First-principles data

## AlCl2 on Al-terminated θ-CuAl2(001)
rev-vdW-DF2 results
remark: this method missed its lab check
formation energy relative to Al(s), HCl(g) and H2(g): -3.14 eV

## oxygen interstitial in a-Ga2O3, peroxide configuration when the defect charge is 0, one O coordinated to Ga at 1.93 and 2.05 Å, the other to Ga at 1.85 and 2.02 Å, Fermi energy at the conduction band edge, relative to ½O2
HISS results
remark: a learned potential made the glass; not checked against measurements, and a related check on crystals missed; a single hole may be bound too weakly; one site in one model
formation energy in charge state -1: -0.65 eV

## SiBrCl2 adsorbate on a Mo/Si-terminated (110) slab of tetragonal MoSi2
RPBE//rev-vdW-DF2 results
remark: the same calculation in rev-vdW-DF2 missed its lab check
E_f (vs. HCl(g), SiH4(g), HBr(g), H2(g)): -2.78 eV

## adsorbed Ta(CH3)3Cl on Al-terminated Al3Ta(110)
rev-vdW-DF2 results
remark: this method missed its lab check
formation energy relative to Ta(s), CH4(g), HCl(g) and H2(g): 0.12 eV